Crystal & Space group & System & Theory & γ$_{surf}$ [J/m^2] \\
\hline
V$_{2}$Ru$_{3}$Be & P$\bar{3}$m1 & (10$\bar{1}$1)-oriented surface & DFT (r2SCAN) & 3.30 \\